Calculations on the oxygen–phosphorus complex (O_C–P_Si) in 3C-SiC (in its lowest form at each charge) with DFT-r2SCAN (remark: the pair may not be bound; one charge would lose its carrier to a band; not checked against measurements) yield a triple donor level (2+/3+) above E_v of -0.07 eV, a pressure derivative of the (+3/+2) level position above the valence-band maximum of 5 meV/GPa and a pressure dependence of the (+3/+2) level depth below E_C, d(E_C − E_T)/dP of -8 meV/GPa.
With DFT-r2SCAN, we obtain for a Zn atom (bonded to 4 O; 2.41 Å from the defect) at interstitial H (charge -1; as a hydroxyl; nearest metals Zn at 2.4 Å, Zn at 2.4 Å, Zn at 2.4 Å, Ga at 2.9 Å and Zn at 2.9 Å) in amorphous oxide of Ga and Zn in the atomic ratio 1:5 (remark: such values missed their lab check; a learned potential made the glass; metals trap two of the electrons, and in HSE06 such forms are almost never as stable as charge +1; the sign means little, as η is near 1) a ⁶⁷Zn NMR quadrupolar coupling parameter C_Q of -24.6 MHz and an asymmetry parameter of the nuclear quadrupole interaction of 0.93.
With PBE0-D3(BJ) on r2SCAN+rVV10 geometries, we obtain for the reaction P-O + H2 → P-H + H-O of one molecule with one P-O bond in phosphosilicate glass with one P to eight Si (modelled as Si32P4O74) (at one 1.59 Å bond picked as typical, with the attacked P bonded to 4 O, and the leaving O to 2 P at an angle of 133° to the bond) (remark: barely checked against measurements; the glass is a bond-switching model; probably about 0.2 eV too low, to judge by coupled cluster on molecules; the highest of 2 saddles; the H passes by way of another atom; a higher saddle may lie on the way) an energy of the transition state with respect to the separated reactants (free molecule and glass) of 2.35 eV and an E_TS − E(lowest state of the molecule beside the bond) of 2.45 eV.
Calculations on CF3COOH adsorbed on Si(100)-(2×1), with one H on each dimer atom (coverage 0.85 per nm², intact) with RPBE-D3//r2SCAN+rVV10 (remark: not checked against measurements; at best metastable, as a reacted form is lower in r2SCAN+rVV10) yield an E_ads (negative for stable adsorption) of -0.23 eV.
Calculations on SiMe3(NHSiMe3) adsorbed on Ir(111), with a quarter layer of O in fcc hollows (2×2) (coverage 0.98 per nm², intact) with r2SCAN+rVV10 yield a shortest interfacial H-Ir bond, adsorbate H to substrate Ir of 1.96 Å, a d_min(H···O) for N-H···O hydrogen bonds donated by the adsorbate of 2.08 Å, a maximum adsorption-induced C–H bond length change of 0.039 Å, a maximum adsorption-induced Si–C bond length change of 0.038 Å and a maximum adsorption-induced Si–N bond length change of -0.016 Å.
Calculations on the gas-phase reaction MgCp2(thf) → MgCp2 + THF (thf: tetrahydrofuran) with PBE0-D3(BJ) (remark: not checked against measurements) yield a bond dissociation energy at 298 K (as an enthalpy) of 26.8 kJ/mol and a reaction entropy ΔS_r (298 K, 1 bar) of 151 J/(mol K).
With DFT-r2SCAN, we obtain for a Ga atom (bonded to 4 O; 3.67 Å from the defect) at interstitial H (charge +1; as a hydroxyl; nearest metals Ga at 2.4 Å, Ga at 2.4 Å, Ga at 2.7 Å, Ga at 2.7 Å and Ga at 2.7 Å) in Ga2O3 with an amorphous structure (remark: such values missed their lab check; a learned potential made the glass) a ⁷¹Ga quadrupolar coupling constant C_Q of -18.5 MHz and an asymmetry parameter of the nuclear quadrupole interaction of 0.58.
Calculations on the decomposition of surface-bound MoOCl4 to surface-bound MoOCl3 and Cl on Mo(110) with 7.1 coadsorbed CH3 per nm² (1.12 nm² cell) with harmonic transition-state theory on rev-vdW-DF2 (remark: this method missed its lab check on clean surfaces' barriers; the barrier may be too high, as the path starts above the reactants' lowest state; the layer rearranges into a higher form than its reference, and a lower one may exist; may be too fast, as any rise to the separated fragments isn't counted) yield a log10 of the reactive uptake coefficient at 300 °C, excluding site blocking by the layer of 0.0.
With harmonic transition-state theory on r2SCAN+rVV10//rev-vdW-DF2, we obtain for CH4* → CH3* + H* on Al/Sc-terminated Al3Sc(111) (remark: the same calculation in rev-vdW-DF2 missed its lab check on barriers) a log10(k_1/s⁻¹), forward step, T = 200 °C of -1.9, a log10(k_1/s⁻¹), forward step, T = 300 °C of 0.4, a log10(k_1/s⁻¹), forward step, T = 400 °C of 2.1, a log10 of the reverse rate constant in s⁻¹ at 300 °C, per site at unit coverages of 1.5 and a log₁₀ of the surface reaction probability per collision from the gas phase at 300 °C of -11.1.
With DFT-HSE06, we obtain for an O vacancy with added F near the interface of SiO2 on the polar faces of 4H-SiC (0.9 Å into the amorphous SiO2 from interface 1, the Si face, (0001), of 4H-SiC against SiO2) (remark: one site in one model; the passivant doesn't stay bonded at the defect; not checked against measurements) a binding energy relative to an isolated F atom with the Fermi level at the conduction band minimum of 4H-SiC (positive = bound) of 4.26 eV.
With RPBE//rev-vdW-DF2, we obtain for AlH2F on Al/Rh-terminated RhAl(110) (remark: the same calculation in rev-vdW-DF2 missed its lab check) an adsorption energy (negative values indicate binding) of -2.58 eV and an E_form (ref. Al(s), HF(g), H2(g)) of -3.00 eV.
With r2SCAN+rVV10, we obtain for Li and Nb co-doped wurtzite GaN (12.5% and 12.5% of cation sites, respectively) (stress-free, one quasi-random Ga36Li6Nb6N48 cell, single domain) (remark: not checked against measurements; the gap is narrow, which makes responses unsure) an e31 of -0.60 C/m2, an e15 of -0.20 C/m2 and an effective e31 of a clamped film of -0.56 C/m2.
With DD-PBE0, we obtain for interstitial oxygen in amorphous indium gallium zinc oxide (In:Ga:Zn = 4:1:1) (at a site where it rests at charge 0 as a peroxide ion, with O bonded to In at 2.16 Å, In at 2.18 Å, and O bonded to Zn at 2.07 Å, In at 2.32 Å, In at 2.40 Å) (remark: a learned potential made the glass; not checked against measurements, and a related check on crystals missed; a single hole may be bound too weakly; one site in one model) a correlation energy U of -0.86 eV.
With transition-state theory on optB88-vdW//r2SCAN+rVV10, we obtain for the reaction [C5H9O2]* + HfCp(NMe2)3 → NMe2* + [C5H9O2]Hf(C5H5)(NMe2)2* (HfCp(NMe2)3 = (cyclopentadienyl)tris(dimethylamido)hafnium) at a full inhibitor layer of pivalic acid (bound by tBuCOOH + OH* → C5H9O2* + H2O; 3.3 per nm²), less one molecule per cell, on amorphous HfO2 with 6.7 OH/nm² (1.19 nm² cell, gas at 10 Pa) (remark: not checked against measurements; a product has no bond to the surface, and might desorb; an unconfirmed saddle; one patch of a glass that a learned potential made; with estimated vibrations) a log10(net TOF / s⁻¹) at 150 °C, without competing reactions of -15.0, a log10(net TOF / s⁻¹) at 250 °C, without competing reactions of -12.8 and a log10(net TOF / s⁻¹) at 350 °C, without competing reactions of -11.7.
With transition-state theory on r2SCAN+rVV10 (no better than guessing on published processes), we obtain for the initial uptake of Si2Cl6 after the inhibitor (dimethylamino)trimethylsilane (100 Pa; a layer with a one-molecule gap in each cell wherever it stays, which leaves SiOCH with none) on Si(100)-(2×1), with one H on each dimer atom versus methylated amorphous SiO2 (a model of SiOCH), with 2.8 Si-CH3 and 1.4 OH per nm² (precursor at 10 Pa) (remark: this method missed its lab check on sticking probabilities; first steps on ideal surfaces, not a film's selectivity; one patch of a glass that a learned potential made; the limits are for a further step that takes 1 s or no time; the slab may have a lower form; this approach missed its lab check on selectivity) a log10 relative uptake rate (H-terminated Si vs. SiOCH, 250 °C, lower limit) of -9.5, a log10 relative uptake rate (H-terminated Si vs. SiOCH, 400 °C, lower limit) of -7.1, a log10 relative uptake rate (H-terminated Si vs. SiOCH, 550 °C, lower limit) of -5.6, an upper bound on log₁₀[r_uptake(H-terminated Si)/r_uptake(SiOCH)] at T = 250 °C of -6.4, an upper bound on log₁₀[r_uptake(H-terminated Si)/r_uptake(SiOCH)] at T = 400 °C of -4.7 and an upper bound on log₁₀[r_uptake(H-terminated Si)/r_uptake(SiOCH)] at T = 550 °C of -3.6.
Calculations on an isolated neutral In–In atom pair (lowest electronic state found, relative to the separate atoms) with scalar-relativistic Hartree-Fock (remark: not checked against measurements) yield an interaction potential at an internuclear distance of 0.8 Å of 682.4 eV, an interaction potential at an internuclear distance of 0.9 Å of 431.6 eV, an interaction potential at an internuclear distance of 1 Å of 282.1 eV, an interaction potential at an internuclear distance of 1.1 Å of 187.0 eV, an interaction potential at an internuclear distance of 1.2 Å of 120.9 eV and an interaction potential at an internuclear distance of 1.3 Å of 78.33 eV.
Calculations on dissolved Zn in Ti5Si3 in P63/mcm (rich limits set by the pure elements or spontaneous vacancies, ignoring other compounds) with DFT-r2SCAN (remark: not checked against measurements) yield an equilibrium E_a for interstitial diffusion from the ground-state site, Ti-rich of 2.63 eV and an equilibrium E_a for interstitial diffusion from the ground-state site, Si-rich of 1.76 eV.
With r2SCAN-D4//ωB97X-D3(BJ), we obtain for the gas-phase dissociation HfCl2(OEt) → HfCl(OEt) + Cl (remark: not checked against measurements; the spin-orbit correction may lower a closed shell slightly too much) a bond dissociation energy at 0 K of 5.43 eV.
Calculations on bis(ethylcyclopentadienyl)ruthenium adsorbed on a full inhibitor layer of trimethoxy(phenyl)silane (bound by SiPh(OMe)3 + H* → SiC8H11O2* + CH4O; 2.1 per nm²), less one molecule per cell, on amorphous SiO2 with 4.1 OH/nm² (1.45 nm² cell) with rev-vdW-DF2//r2SCAN+rVV10 (remark: not checked against measurements; one patch of a glass that a learned potential made; the reference layer relaxed to a lower form; the slab has a lower form) yield an energy of molecular adsorption, with negative values meaning bound of -0.87 eV.
Calculations on the gas-phase reaction [AlCl2(OMe)]2 → 2 AlCl2(OMe) with ωB97M-V//PBE0-D3(BJ) (remark: not checked against measurements) yield an enthalpy change of dissociation at 298 K of 288.1 kJ/mol, a Gibbs free energy change of the reaction at 298 K and 1 bar of 225 kJ/mol, a Gibbs free energy change of the reaction at 500 K and 1 bar of 179 kJ/mol and a Gibbs free energy change of the reaction at 700 K and 1 bar of 135 kJ/mol.
With RPBE//r2SCAN+rVV10, we obtain for the reaction S(g) → S(surface) on Ru(0001) slab, initially bare, with S surface coverage of 15.9 atoms per square nanometre (0.76 nm² cell) (remark: r2SCAN+rVV10 missed its lab check; a rebuilt layer, which a real surface needn't reach) an integral reaction energy at this coverage, averaged from zero coverage of -3.74 eV.
Calculations on single Rh atom on free-standing ML 1H-MoSe2 with a pair of nearest-neighbour vacant Se columns (where it lands, in a periodic sheet of 77 atoms) with r2SCAN+rVV10 yield a HOMO energy referenced to vacuum at the atom-bearing face of -5.30 eV and a lowest unoccupied eigenvalue aligned to the electrostatic vacuum potential on the atom's side of -4.89 eV.
Calculations on an O atom (bonded to 2 In and 1 Zn; 1.70 Å from the defect) at interstitial H (charge +1; as a hydroxyl; nearest metals Ga at 2.5 Å, Ga at 2.5 Å, Zn at 2.6 Å, In at 2.9 Å and In at 3.2 Å) in amorphous InGaZnO4 with a low mass density of 4.75 g cm⁻³ with LAK on r2SCAN geometries (remark: such values missed their lab check; a learned potential made the glass; the structure isn't a minimum in HSE06) yield an oxygen-17 quadrupolar coupling C_Q of -3.07 MHz.
Calculations on atomic boron incorporated interstitially just below the (111)-oriented Pt surface (2.1 B atoms/nm², most stable site 2.15 to 4.3 Å deep) with rev-vdW-DF2 yield a frozen-host frequency of the lowest-lying of the three vibrational modes of the boron atom of 558 1/cm, a median of the three boron vibration frequencies in the rigid-lattice approximation of 560 1/cm and a B vib. freq. (fixed host, max. of 3 modes) of 592 1/cm.
With ωB97M-V//r2SCAN+rVV10, we obtain for the reaction Al(CH3)3(g) → Al(CH3)2* + CH3* (dissociative adsorption; Al(CH3)2 goes to the N atom and CH3 to the Ga atom) at two top atoms that surface each other across a trough (bare Ga and bare N) on clean GaN(10-10) (1.32 nm² cell) (remark: not checked against measurements) an adsorption energy before reaction, E(adsorbed) − E(separated) of -2.23 eV and a reaction energy from separated reactants to product of -2.51 eV.
Calculations on Ta6 cluster adsorbed on clean TaC(100) (unreacted with the surface) with r2SCAN+rVV10 (remark: this method missed its lab check; a larger cell may hold a lower, longer shape; the program warned about an electronic state) yield an energy of the heaped or upright form less the flat-lying form of 1.25 eV.
Calculations on the gas-phase dissociative ionization e⁻ + TaH2 → TaH⁺ + H + 2 e⁻ with r2SCAN-D4//ωB97X-D3(BJ) (remark: not checked against measurements; a ground state's spin is unsure) yield a thermochemical threshold E_th(0 K) of 10.12 eV.
With DD-PBE0 on HSE06 geometries, we obtain for P on Si's site in HfSiO4 in I41/amd (charge -2, spin 1/2, about C1 symmetry, nucleus: Si with 4 O at 1.66 to 1.75 Å and 1 P at 2.44 Å, 2.44 Å from the atom with the most spin) (remark: this charge is never the stable one; the isotropic part lacks core polarization) an isotropic hyperfine constant a(²⁹Si) of -47.0 MHz and a ²⁹Si anisotropic hyperfine parameter b (with A∥ = a + 2b) of -5.08 MHz.
Calculations on wurtzite GaN with Sc on 50% of the cation sites ((0001) film at 0% biaxial strain, one quasi-random Ga24Sc24N48 cell) with r2SCAN+rVV10 yield a Q_Bader(Ga), mean of 1.64 e, a Q_Bader(Sc), mean of 1.89 e and a Q_Bader(N), mean of -1.76 e.
With DFT-PBEsol, we obtain for polar orthorhombic (Pca21) ZrO2 with Sc on 18.8% of the cation sites and compensating vacancies on 4.69% of the O sites (stress-free, one quasi-random Zr26Sc6O61 cell) (remark: not checked against measurements; a more distorted form of the stress-free polar phase is lower) a mean optical dielectric constant of 5.34.
With rev-vdW-DF2 on r2SCAN+rVV10 geometries, we obtain for one Ca atom on suspended graphene bearing a triple-vacancy defect (remark: the same calculation in r2SCAN+rVV10 missed its lab check) a binding energy at the global-minimum site with respect to the free atom, positive if bound of 4.43 eV, an energy at the penetration transition state, referenced to the free atom of -2.37 eV, an energy of the lowest-energy site referenced to the adatom on the pristine sheet of -3.51 eV and an energy relative to an adatom on the pristine sheet at the transition state for passing through of -1.45 eV.
With LDA on rescaled PBEsol geometries, we obtain for the (110) surface plane of WSi2 (C11b structure, unreconstructed) (remark: not checked against measurements) a work function Φ of 4.56 eV.